DFT results

Be2 S1 Se1 (I-42d) by mTASK (remark: doubtful) → electron band mass 0.34 m0
As4 Pb2 Si1 Sn1 (I-4) by DFT-r2SCAN → electron band mass 0.48 m0